Computed values

## gaseous AlOCl2, name: dichlorooxoaluminium
ωB97X-D3(BJ) results
Al-O internuclear distance: 1.729 angstrom
Al(center)–Cl(ligand) distance: 2.064 angstrom
Cl-Al-Cl bond angle: 124 degrees
∠Cl–Al–O: 118 degrees

## a free-standing (110) film of 6 cation layers cut from tetragonal (P42/nmc) ZrO2, indexed on a 3.6 × 3.6 × 5.2 Å cell, at -3% biaxial strain, bare
r2SCAN+rVV10 results
remark: not checked against measurements
σxx of the identically strained bulk (x ∥ 4.93 Å in-plane lattice vector, tensile > 0): -17.39 GPa
normal stress in the film plane at 90° to the 4.93 Å cell edge for bulk material under identical strain (compression negative): -13.60 GPa
magnitude of the in-plane shear stress along the 4.93 Å cell edge in the bulk crystal at the same strain: 0.00 GPa

## yttrium- and scandium-doped Pca2_1 ZrO2 with the two dopants on 6.25% and 6.25% of the cation sites respectively and 3.12% of the O sites vacant for charge compensation, stress-free, Zr28Y2Sc2O62 SQS supercell, one configuration
r2SCAN results
remark: a more distorted form of the stress-free polar phase is lower
one third of the trace of the static dielectric tensor at fixed strain: 27.0
long-axis (a) static dielectric constant, strain-clamped: 21.8
strain-clamped static dielectric constant εbb: 26.5
static relative permittivity εr along the polar c-axis at constant strain: 32.7

## amorphous GaZnO_x (Ga/Zn = 2/1), O atom (bonded to 3 Ga and 1 Zn; 3.63 Å from the defect) at interstitial H (charge +1; as a hydroxyl; nearest metals Zn at 2.2 Å, Zn at 2.4 Å, Zn at 2.5 Å, Ga at 2.7 Å and Zn at 2.9 Å)
HSE06 on r2SCAN geometries results
remark: such values missed their lab check; a learned potential made the glass
nuclear quadrupole coupling constant C_Q of ¹⁷O: -3.47 MHz